Formula, Symmetry, Case, Functional, Result
TaO2H, P4/mmm, on the lattice of TaO2F, HSE06@PBE, calculated smallest valence-to-conduction band gap at the same k-point 2.931 eV
orthorhombic Ba2CdGeO5, Pmm2, -, PBE, formation energy per atom -1.83 eV/atom